First-principles data

[DFT-PBEsol] MoNiTi₆ [I4/mmm, No. 139]: average DOS within approximately ±0.4 eV of the Fermi level = 1.368 states/eV per atom
[DFT-r2SCAN] InNi₅Se [P4/mmm, No. 123], Br replacing Se, substituted fraction x = 1/4: ΔE_sub = 2.19 eV
[DFT-HSE06] Mg2HfGeO6 [R3]: formation energy from the elements = -2.77 eV atom⁻¹
[HSEsol] CoNi₃Pt₃, slab cut parallel to the (010) plane, ~7 Å thick, indexed on the ordered crystal's axes, outermost Pt replaced by Ru: net spin moment = 1.00 μ_B/atom
[DFT (LDA)] Mo₃Se₈Ti [P6̄m2, No. 187], neutral interstitial H atom, 36-atom host supercell, chemical potentials taken from the elemental phases (remark: doubtful: it includes the strain energy of another functional's geometry): E_form = -0.55 eV
[DFT-r2SCAN] Fe₄MnO₈Zn [F4̄3m, No. 216], Ni replacing Fe, substituted fraction x = 1/8: total magnetic moment per cell = 46 Bohr magnetons, maximum local spin moment = 4.081 Bohr magnetons
[rVV10] MoNb₃S₇Se [R3m, No. 160], neutral S vacancy defect (site 1 of 7), 36-site supercell: average DOS within approximately ±0.4 eV of the Fermi level = 0.648 states/eV per atom
[DFT-PBEsol] Co₅MoTi₆(010) [Cmmm, No. 65], film thickness 6.3 Å (remark: doubtful): average DOS within approximately ±0.2 eV of the Fermi level = 0.764 states/eV per atom